| Crystal | Symmetry | Case | Functional | Remark | Surface energy [J/m2] |
|---|---|---|---|---|---|
| La2OSe2 | Cmc21 | (100) surface, 8.3 Å film | r²SCAN+rVV10 | - | 1.02 |
| Ti8C3N2 | C2/m | (110) surface, 10.2 Å film | r2SCAN | - | 2.54 |
| Mg2Sc2Ag3(0001) surface | No. 166 | 21.3 Å slab | vdW-DF | doubtful: it includes the strain energy of another functional's geometry | 0.72 |
| Ti7Cr6(10-11) surface | No. 166 | 4.1 Å slab | r2SCAN | - | 2.59 |
| Ge3SeTe2(11-20) surface | No. 156 | 6.1 Å slab | LAK | doubtful: it includes the strain energy of another functional's geometry | 0.30 |
| PbSn2Se2Te(11-20) surface | No. 156 | 8.6 Å slab | PET-OMat-S (machine-learned potential) | - | 0.17 |
| ScIn2AlN4(11-20) surface | No. 160 | 4.7 Å slab | MACE-MPA-0 (machine-learned potential) | - | 1.67 |
| UOs2(10-10) surface | No. 194 | 9.3 Å slab | HSE06 | doubtful: it includes the strain energy of another functional's geometry | 2.70 |
| NiCu2Si(1 0 0) surface | No. 119 | 7.2 Å slab | PBEsol | - | 1.84 |
| Ba2GaSnAs(0 1 0) surface | No. 11 | 9.2 Å slab | PET-MAD-S 1.6 (machine-learned potential) | - | 0.72 |
| Li2AuSn2(0 0 1) surface | No. 141 | 19.6 Å slab | PBEsol+D3 | doubtful: it includes the strain energy of another functional's geometry | 1.30 |
| Na3LuCl6(11-20) surface | No. 148 | 14.0 Å slab | BLYP+D3 | doubtful: it includes the strain energy of another functional's geometry | 0.43 |
| Ta2NbRu2Cu | P4mm | (110) surface, 8.5 Å film | r2SCAN | - | 2.25 |
| ordered In0.8Al0.2N(1 0 0) surface | No. 119 | 5.1 Å slab | PBEsol+D3(BJ) | doubtful: it includes the strain energy of another functional's geometry | 1.99 |
| Sc4GaAlN2(11-20) surface | No. 187 | 6.4 Å slab | r²SCAN+SOC | doubtful: it includes the strain energy of another functional's geometry | 1.53 |
| Pd2Cu(1 0 1) surface | No. 139 | 13.2 Å slab | PET-OMat-S (machine-learned potential) | - | 1.58 |
| HfPd2Ag(1 1 0) surface | No. 123 | 9.6 Å slab | PBEsol | - | 1.53 |
| Ag2HgSiSe4(1 0 0) surface | No. 121 | 5.8 Å slab | PET-MAD-S 1.6 (machine-learned potential) | - | 0.38 |
| PdAu2Sn4(0 1 0) surface | No. 12 | 8.3 Å slab | PBEsol | - | 0.89 |
| MgNi(10-10) surface | No. 194 | 12.9 Å slab | HSE06 | doubtful: it includes the strain energy of another functional's geometry | 1.37 |
| Co2BiO6(11-20) surface | No. 162 | 7.3 Å slab | r2SCAN | - | 1.12 |
| U2Co2Sn(1 0 0) surface | No. 127 | 3.6 Å slab | PBEsol | - | 1.96 |
| TiNb3 | Fm-3m | (110) surface, 18.4 Å film | rev-vdW-DF2 | doubtful: it includes the strain energy of another functional's geometry | 2.21 |
| NbCoGe | Pnma | (010) surface, 7.4 Å film | r²SCAN+rVV10 | - | 2.92 |